- clean (100)-oriented TiN surface, surface Ti atom (bonded to 5 N, and to N of the adsorbate; level with the adsorbate-free surface's top heavy atom; one of 3 alike) beside reacted Sn(NMe2)4 (split into C6H18N3Sn (on Ti) and C2H6N (on Ti)), adsorbed at a surface density of 0.86 × 10¹⁴ per cm²: r²SCAN ΔSCF on r²SCAN+rVV10 geometries (remark: its lab check passed, but had no case like this; other products may be lower) binding energy offset of the titanium 2p3/2 photoemission peak from the substrate's own peak 0.34 eV, Ti 2p3/2 initial-state shift vs. the substrate line 0.45 eV, final-state relaxation term in BE(Ti 2p3/2) − BE(substrate Ti 2p3/2) -0.11 eV